Simulation summary

[HSE06-D3(BJ)//r2SCAN+rVV10] buckled-dimer p(2×2) phase of the pristine Ge(100) surface, etch step CH2F2(g) → CH2F (on 1 Ge) + F (on 1 Ge) (CH2F2 breaking its C-F bond), 1.28 nm² surface cell (remark: not checked against measurements): activation energy from the adsorbed state = 0.93 eV, ΔE_TS vs. isolated reactants = 0.66 eV, reverse barrier height = 2.15 eV, overall E_a (max. rise from any state to a later state) = 0.93 eV
[rev-vdW-DF2//r2SCAN+rVV10] low-cristobalite SiO₂(101) carrying 4.9 single silanol (≡Si–OH) sites per nm², etch step (*O)3SiF + H2O(g) + H2O(g) → (*O)2SiF(OH) + *OH + H2O(g) (H2O breaking the Si-O back bond, with a second H2O as the proton's relay), 1.63 nm² surface cell (remark: r2SCAN+rVV10 missed its lab check on barriers): activation energy from the adsorbed state = 1.34 eV, ΔE_TS vs. isolated reactants = 0.20 eV, reverse activation barrier with respect to the adsorbed final state = 0.23 eV
[RPBE//r2SCAN+rVV10] otherwise H-saturated Si(001)(2×1), reaction Si3H8(g) → Si2H5* + SiH3* (dissociative adsorption) at the two atoms of one dimer (bare Si and bare Si), 2.36 nm² surface cell (remark: r2SCAN+rVV10 missed its lab check on barriers; a lower path may exist): activation energy from the adsorbed state = 0.48 eV, energy of the transition state above the separated reactants = 0.67 eV, activation energy of the reverse reaction = 2.40 eV, energetic span of the reaction path (largest rise from any state to a later one) = 0.67 eV
[r2SCAN on r2SCAN+rVV10 geometries] Si₂N₂O (amorphous), reaction Si-N + HBr → Si-Br + H-N of one molecule with one Si-N bond, for the bond that gave the lowest TS in the search (remark: barely checked against measurements; a learned potential made the glass; probably about 0.2 eV too low, to judge by coupled cluster on molecules; the molecule may have easier ways to react; the attacked bond doesn't fully break): energy barrier relative to the most stable pre-reaction complex at the bond = 0.21 eV
[ωB97M-V//r2SCAN+rVV10] bare monoclinic HfO2(001), etch step Cl2(g) → Cl (on 1 Hf and 1 O) + Cl (on 2 Hf) (Cl2 breaking its Cl-Cl bond), 1.06 nm² cell (remark: not checked against measurements; a barrierless path may exist; a higher saddle may lie on the way; the saddle covers only a later part of the step; the saddle may be that of another motion; the surface is metastable, as it has a lower form): activation barrier relative to the initial state = -0.15 eV, ΔE_TS (relative to the separated reactants) = -1.43 eV, effective barrier, defined as the largest rise from any state to a later state = 0.00 eV
[rev-vdW-DF2//r2SCAN+rVV10] clean (0001) surface of Ru, reaction H2 → H* + H* (dissociative adsorption), 1.01 nm² surface cell (remark: r2SCAN+rVV10 missed its lab check on barriers): activation energy from the adsorbed state = 0.03 eV, energy of the transition state above the separated reactants = -0.48 eV, activation energy of the reverse reaction = 0.69 eV
[r2SCAN+rVV10] bare anatase TiO2(101), reaction Hf(NMe2)4 → Hf(NMe2)3* + NMe2* (dissociative adsorption), 1.16 nm² cell (remark: this method missed its lab check on barriers; a higher saddle may lie on the way; a lower path may exist; crowded by its periodic images): activation energy from the adsorbed state = 0.74 eV, energy of the transition state above the separated reactants = -2.91 eV, activation energy of the reverse reaction = 0.06 eV, energetic span of the reaction path (largest rise from any state to a later one) = 0.74 eV
[RPBE//r2SCAN+rVV10] clean Si(001)-2×1, with its top two layers of Ge, reaction Si2H6(g) → Si2H5* + H* (dissociative adsorption) at the two atoms of one dimer (bare Ge and bare Ge), 2.36 nm² cell (remark: r2SCAN+rVV10 missed its lab check on barriers): activation energy from the adsorbed state = 0.62 eV, energy of the transition state above the separated reactants = 0.84 eV, activation energy of the reverse reaction = 1.50 eV, energetic span of the reaction path (largest rise from any state to a later one) = 0.84 eV
[RPBE//r2SCAN+rVV10] (110) face of molybdenum with 0.5 monolayer of atomic oxygen in a (2×1) superstructure on threefold-coordinated hollow sites, reaction MeOH → OMe* + H* (dissociative adsorption), 1.12 nm² surface cell (remark: r2SCAN+rVV10 missed its lab check on barriers): activation energy from the adsorbed state = 0.40 eV, energy of the transition state above the separated reactants = 0.33 eV, activation energy of the reverse reaction = 0.34 eV
[rev-vdW-DF2//r2SCAN+rVV10] W(110) with its terrace covered by 3.5 Cl per nm², etch step *WOCl2 + *Cl → WOCl3(g) (the W is an adatom, and takes Cl from the terrace), 1.13 nm² surface cell (remark: not checked against measurements; a higher saddle may lie on the way): activation energy E_a = 0.54 eV
[r2SCAN+rVV10] 4H-SiC(0001):H, reaction SiH2Cl2(g) + H* → SiH2Cl* + HCl(g) (exchange with a surface group; the two bonds swap partners) at a surface Si atom, 0.98 nm² surface cell (remark: not checked against measurements): activation energy from the adsorbed state = 3.01 eV, energy of the transition state above the separated reactants = 2.81 eV, E_b,rev referenced to the adsorbed products = 1.88 eV, energetic span of the reaction path, desorption included (largest rise from any state to a later one) = 3.01 eV
[rev-vdW-DF2//r2SCAN+rVV10] Pt(111) (clean surface), reaction MoCl5 → MoCl4* + Cl* at a full inhibitor layer of acetic acid (bound by AcOH → C2H3O2* + ½ H2; 7.2 per nm²), 1.67 nm² supercell (remark: not checked against measurements; a surface atom is drawn up, over an unknown barrier; an inhibitor lifts off the surface, over an unknown barrier; an unconfirmed saddle; includes a rearrangement of the surface; the adsorbed precursor is ionized, so this holds only at about one per cell; the inhibitors move aside, over an unknown barrier): activation barrier from the adsorbed state = 2.28 eV